{"formula": "Na2CdSiSe3S", "sg": "Cm", "xc": "r2SCAN+D3(BJ)", "remark": "doubtful: it includes the strain energy of another functional's geometry", "energy of mixing from Na2CdSiSe4 and Na2CdSiS4 in the I-42m structure [meV/atom]": 1.997}